Computed values

SrPtO3 [Imma] | MACE-MPA-0 (machine-learned potential) | isotropic shear modulus μ (Hill approximation): 25.72 GPa | VRH-averaged elastic modulus E: 72.64 GPa | Hill-averaged Poisson ratio: 0.412 | longitudinal sound speed in the polycrystalline material: 4.531 km s⁻¹ | S-wave velocity of the polycrystalline material: 1.754 km s⁻¹ | elastic Debye temperature θD: 251.0 K